Simulation summary

## TlGd(CO3)2 (space group C2/c, monoclinic), 155Gd Mössbauer parameters
r2SCAN results
Gd IS (vs. SmPd3 source): 0.61 mm/s
quadrupolar coupling constant at the Gd nucleus: -4.41 mm/s
zz component of the Gd electric-field-gradient tensor in its principal axis system: -10.0 ×10²¹ V/m²
ηQ(Gd): 0.80

## Y2PdGa2 (space group P4/mbm, tetragonal)
r2SCAN results
theoretical band gap Eg: 0.00 eV

## CoAu3(NH3)6(CN)6·2H2O (space group P-1, triclinic)
r2SCAN+rVV10 shifted to the HSE06 gap results
RI (long-wavelength limit): 1.82
high-frequency relative permittivity: 3.33
optical constant n at 589 nm: 1.88
long-wavelength Δn: 0.087
birefringence at 589 nm: 0.090
Abbe number (νd): 20

## Hf3Ir2In3 (space group P-62m, hexagonal)
r2SCAN results
first-neighbor distance r(Hf–Ir): 2.77 angstrom
first-neighbor distance r(Ir–In): 2.96 angstrom